an added chlorine atom in amorphous TiSi (one amorphous cell, energetically most favourable site, Ti 2.35 Å, Ti 2.39 Å, Ti 2.49 Å, Ti 2.53 Å, Ti 2.67 Å nearby, zero-point energy excluded) was studied in RPBE on rescaled r2SCAN geometries (remark: not checked against measurements; a most stable site has a host atom moved to another place, and a lower one may have been missed; a learned potential made the glass), where its solution energy at the most stable site (per atom, from Cl2 gas) equals 0.02 eV. Within RPBE on rescaled r2SCAN geometries, an extra F atom in amorphous Al60Ti40 (in one cell, at the most stable site, with nearby atoms Ti 2.05, Ti 2.05, Ti 2.11, Ti 2.14 Å away, without zero-point energy) (remark: not checked against measurements; a learned potential made the glass) is found to have a solution energy at the most stable site (per atom, from F2 gas) of -3.05 eV. an extra F atom in amorphous Ru80P20 (in one cell, at the most stable site, with nearby atoms Ru 2.17, Ru 2.25, Ru 2.45, Ru 2.47 Å away, without zero-point energy) was studied in r2SCAN (remark: not checked against measurements; a most stable site has a host atom moved to another place, and a lower one may have been missed; a learned potential made the glass), where its solution energy at the most stable site (per atom, from F2 gas) equals -0.92 eV. Within RPBE on rescaled r2SCAN geometries, an extra H atom in amorphous Ti47N33O20 (in one cell, at the most stable site, with nearby atoms Ti 2.00, Ti 2.00, Ti 2.02, Ti 2.40 Å away, without zero-point energy) (remark: not checked against measurements; a learned potential made the glass) is found to have a solution energy at the most stable site (per atom, from H2 gas) of -0.43 eV. Within RPBE on rescaled r2SCAN geometries, an added helium atom in amorphous WN (in one cell, at the most stable site, with nearby atoms N 2.33, N 2.38, N 2.39, N 2.41, N 2.42, N 2.42, N 2.48, W 2.69, W 2.87, W 2.89, W 2.94, W 2.96, W 3.21, W 3.22 Å away, without zero-point energy) (remark: not checked against measurements; a learned potential made the glass) is found to have a solution energy at the most stable site (per atom, from He gas) of 1.09 eV.